Calculated properties

Formula	Space group	Functional	Result
C₆H₁₆N₆O₁₀Zn	#15	r2SCAN+rVV10	conduction-band density-of-states effective mass 6.5 mₑ; Nc at room temperature 4.2e+20 per cm³; energy separation between the two lowest conduction bands 0.00 eV; hole effective mass 38 mₑ; density of states effective mass of holes 16 mₑ; valence-band effective DOS at room temperature 1.7e+21 per cm³
NaMgPSO₃·9H₂O	#4	r2SCAN+rVV10	conduction-band density-of-states effective mass 0.49 mₑ; Nc at room temperature 8.6e+18 per cm³; energy separation between the two lowest conduction bands 0.91 eV; hole effective mass 7.4 mₑ; density of states effective mass of holes 8.6 mₑ; valence-band effective DOS at room temperature 6.4e+20 per cm³
SrGeAs₂	#15	r2SCAN+rVV10	conduction-band density-of-states effective mass 0.64 mₑ; Nc at room temperature 1.3e+19 per cm³; energy separation between the two lowest conduction bands 0.00 eV; hole effective mass 1.2 mₑ; density of states effective mass of holes 2.3 mₑ; valence-band effective DOS at room temperature 9e+19 per cm³
MnYCsBr₆	#149	r2SCAN+U+rVV10	conduction-band density-of-states effective mass 1.4 mₑ; Nc at room temperature 4.1e+19 per cm³; energy separation to the next conduction band of the same spin 0.04 eV; ΔE from CBM to opposite-spin CBM 0.06 eV; hole effective mass 7.5 mₑ; density of states effective mass of holes 6.5 mₑ
Mg2NF	I41/amd	DFT (r2SCAN)	conduction-band density-of-states effective mass 0.31 mₑ; Nc at room temperature 4.4e+18 per cm³; energy separation between the two lowest conduction bands 4.32 eV; hole effective mass 1.8 mₑ; density of states effective mass of holes 5.9 mₑ; valence-band effective DOS at room temperature 3.6e+20 per cm³
Be₂ZnTe₃	#9	DFT (r2SCAN)	conduction-band density-of-states effective mass 0.87 mₑ; Nc at room temperature 2e+19 per cm³; energy separation between the two lowest conduction bands 0.20 eV; hole effective mass 0.47 mₑ; density of states effective mass of holes 1.1 mₑ; valence-band effective DOS at room temperature 2.8e+19 per cm³
Sn₃CdCu₂S₈	#166	DFT (r2SCAN)	conduction-band density-of-states effective mass 0.22 mₑ; Nc at room temperature 2.6e+18 per cm³; energy separation between the two lowest conduction bands 0.22 eV; hole effective mass 1.1 mₑ; density of states effective mass of holes 6.4 mₑ; valence-band effective DOS at room temperature 4.1e+20 per cm³
FeNiAg₂F₇	#74	r2SCAN+U	conduction-band density-of-states effective mass 8.9 mₑ; Nc at room temperature 6.7e+20 per cm³; energy separation to the next conduction band of the same spin 0.02 eV; ΔE from CBM to opposite-spin CBM 0.91 eV; hole effective mass 8.7 mₑ; density of states effective mass of holes 6.8 mₑ
CaLiNaBr₄	#74	r2SCAN+rVV10	conduction-band density-of-states effective mass 0.67 mₑ; Nc at room temperature 1.4e+19 per cm³; energy separation between the two lowest conduction bands 0.09 eV; hole effective mass 1.8 mₑ; density of states effective mass of holes 3.5 mₑ; valence-band effective DOS at room temperature 1.6e+20 per cm³
TaOIBrCl	#12	r2SCAN+rVV10	conduction-band density-of-states effective mass 3.7 mₑ; Nc at room temperature 1.8e+20 per cm³; energy separation between the two lowest conduction bands 0.09 eV; hole effective mass 1.9 mₑ; density of states effective mass of holes 2.5 mₑ; valence-band effective DOS at room temperature 1e+20 per cm³
LuTaO4	I41/a	DFT (r2SCAN)	conduction-band density-of-states effective mass 9.5 mₑ; Nc at room temperature 7.3e+20 per cm³; energy separation between the two lowest conduction bands 0.00 eV; hole effective mass 2.8 mₑ; density of states effective mass of holes 4.7 mₑ; valence-band effective DOS at room temperature 2.5e+20 per cm³
InVP₂O₈	#12	r2SCAN+U	conduction-band density-of-states effective mass 23 mₑ; Nc at room temperature 2.7e+21 per cm³; energy separation to the next conduction band of the same spin 1.29 eV; hole effective mass 17 mₑ; density of states effective mass of holes 12 mₑ; valence-band effective DOS at room temperature 1.1e+21 per cm³